Calculated properties

compound & symmetry & case & functional & remark & surface energy [J/m²] & observed \\
\hline
Ni₂SiGe & #26 & (010) face, 11.3 Å film & DFT-PBEsol & - & 2.3 & - \\
CoCu & #164 & (101̄0) face, 4.4 Å film & MEAM (force field) & - & 1.6 & - \\
hcp elemental silver & - & (0001) face, 12.0 Å film & PET-MAD-S 1.6 (machine-learned potential) & - & 0.9 & Ag (Fm-3m): mean surface energy 1.14 J/m² \\
Ni (nickel) & #225 & (311) face, 9.4 Å film & DFT-PBEsol & - & 2.7 & Ni (Fm-3m): mean surface energy 1.82 J/m² \\
TiTaAl4 & Amm2 & (010) surface, 5.9 Å film & DFT-PBE & - & 1.8 & - \\
CaCO & I4mm & (100) surface, 5.4 Å film & PBE+D3 & doubtful: it includes the strain energy of another functional's geometry & 0.6 & - \\
TaTiO₄ & #65 & (010) face, 10.2 Å film & DFT-PBE & - & 0.5 & - \\
Cd₅SeTe₄ & #160 & (010) face, 6.8 Å film & DFT (LDA) & doubtful: it includes the strain energy of another functional's geometry & 0.4 & - \\
rock-salt strontium monotelluride & #225 & (110) face, 11.7 Å film & PET-OMAD-S (machine-learned potential) & - & 0.6 & - \\
titania-II & - & (001) face, 9.8 Å film & Buckingham (force field) & - & 1.9 & TiO2 (rutile, P42/mnm): mean surface energy 2.2 J/m² (anhydrous surface) \\
In₃AsSb₂ & #44 & (010) face, 6.9 Å film & PBE+D3 & - & 0.5 & - \\
ZrMoTe₈ & #89 & (100) face, 6.5 Å film & DFT-PBEsol & - & 0.2 & - \\
Pt2CuZn & Fm-3m & (110) surface, 8.5 Å film & DFT-PBE & doubtful: it includes the strain energy of another functional's geometry & 1.4 & - \\
HfTiSi₄ & #22 & (110) face, 8.5 Å film & DFT-PBEsol & doubtful: it includes the strain energy of another functional's geometry & 2.4 & - \\
cubic strontium difluoride & - & (111) face, 16.6 Å film & DFT-PBEsol & - & 0.4 & surface energy 0.43 J/m² (single crystal, (111) face, cleavage) \\
In₂Ga₂AlAs₅ & #160 & (112̄0) face, 6.2 Å film & SevenNet-0 (machine-learned potential) & - & 0.5 & - \\
β-potassium bismuth disulfide & - & (112̄0) face, 8.2 Å film & SevenNet-l3i5+D3(BJ) (machine-learned potential) & - & 0.5 & - \\
tetragonal thallium monoselenide & - & (101) face, 5.4 Å film & DFT-r2SCAN & - & 0.2 & - \\
SnSiO₄ & #113 & (001) face, 11.9 Å film & SCAN & doubtful: it includes the strain energy of another functional's geometry & 2.9 & - \\
SrCaSi & #62 & (010) face, 9.8 Å film & MACE-MPA-0 (machine-learned potential) & - & 0.7 & - \\
Sn₃PtTe₈ & #164 & (101̄0) face, 3.7 Å film & DFT-r2SCAN & doubtful: it includes the strain energy of another functional's geometry & 0.3 & - \\
TiCoCuAl & #99 & (110) face, 7.9 Å film & SevenNet-0 (machine-learned potential) & - & 1.4 & - \\
InGaPSb & #160 & (112̄0) face, 8.6 Å film & PET-MAD-S 1.6 (machine-learned potential) & - & 0.3 & - \\
wurtzite AlAs & P63mc & (10-10) surface, 17.4 Å film & DFT-PBEsol & - & 0.7 & - \\
Cd3SSe2 & Imm2 & (010) surface, 19.1 Å film & WC & doubtful: it includes the strain energy of another functional's geometry & 0.3 & - \\
BeZnO₂ & #156 & (112̄0) face, 8.9 Å film & optB86b-vdW & doubtful: it includes the strain energy of another functional's geometry & 0.8 & - \\
pyrite platinum diphosphide & - & (001) face, 5.7 Å film & PET-OMAD-S (machine-learned potential) & - & 1.4 & - \\
CaF₂ (calcium difluoride) & #62 & (001) face, 7.0 Å film & DFT-PBE & doubtful: it includes the strain energy of another functional's geometry & 0.4 & CaF2 (fluorite, Fm-3m): surface energy 0.45 J/m² (controlled cleavage) \\
TiBi2AlO6 & R-3 & (11-20) surface, 5.5 Å film & DFT (LDA) & doubtful: it includes the strain energy of another functional's geometry & 0.7 & - \\
MgPbO₂ & #129 & (100) face, 9.6 Å film & DFT-PBE & - & 0.5 & - \\
Ge₅C₃ & #8 & (010) face, 8.4 Å film & PET-OMat-S (machine-learned potential) & - & 0.3 & - \\
Zn₂SSe & #156 & (112̄0) face, 3.8 Å film & MACE-MPA-0 (machine-learned potential) & - & 0.2 & - \\